Computed values

Ag$_{2}$HgSnSe$_{4}$ in No. 31, hydrogen in an interstitial position, growth conditions most conducive to defect formation / r2SCAN+rVV10 with HSE06 band edges / defect formation energy ΔH$_{D}$,q (q = +1, E$_{F}$ = E$_{V}$): 0.75 eV / defect formation energy ΔH$_{D}$,q (q = 0, E$_{F}$ = E$_{V}$): 1.17 eV / defect formation energy ΔH$_{D}$,q (q = -1, E$_{F}$ = E$_{V}$): 2.14 eV